DFT results

Sc2TlO4F (C2/m) by mTASK -> calculated band gap 2.5 eV
Sc3Sn (P63/mmc) by LDA -> DOS near EF (about ±0.2 eV) 1.867 states/eV per atom
Cu2AgAl3 (No. 123) by PBEsol (remark: without LO-TO splitting) -> ω_max(Γ) 276 1/cm
In7PAs6 (No. 160), +2% uniaxial strain along [11-20] by SCAN+rVV10 (remark: doubtful: the gap is so narrow that the bands may be crossed or inverted) -> calculated direct band gap 0.048 eV
Zn4Si (No. 121), on the lattice of Au4Si by PET-OMat-S (machine-learned potential) -> min. optical phonon freq. at Γ (imag. as negative) -27.90 1/cm
ZrTi2RuN4 (R3m) by HSE06 -> DOS near EF (about ±0.2 eV) 0.181 states/eV per atom
HgZn3STe3 (No. 38) by Stillinger-Weber (force field) -> min. optical phonon freq. at Γ (imag. as negative) 56.86 1/cm
SrPbF6 (R-3m) by PBEsol+U -> electron effective mass 0.59 mₑ
Li2CaMgBr4Cl2 (No. 1), -2% uniaxial strain along [010] by PBEsol -> cell volume per atom 24 Å³ per atom
Fe6ZnSi (No. 123) by r2SCAN -> unit-cell parameter a 4.184 Å, lattice parameter c 5.345 Å, ρ 7.605 g/cm3, avg. NN distance rNN 2.473 Å
CsAgHfF6 (No. 149), +4.5% shear strain between [1-100] and [11-20] by r2SCAN -> strain-induced change in total energy 0.408 meV/atom, shear stress τ 0.143 GPa
LuScB4 (Pmmm) by TM -> cell volume per atom 10 Å³ per atom
TiSTe (No. 164) by HSEsol -> calculated band gap 0.0 eV
Ga4BNP4 (No. 160) by r2SCAN -> min. optical phonon freq. at Γ (imag. as negative) 65.31 1/cm
InB3N4 (P-43m) by PBEsol -> unit-cell parameter a 3.998 Å, ρ 5.284 g/cm3, avg. NN distance rNN 1.705 Å
Mg2ScCu (I4/mmm) by HSE06 -> ΔHf -0.1 eV atom⁻¹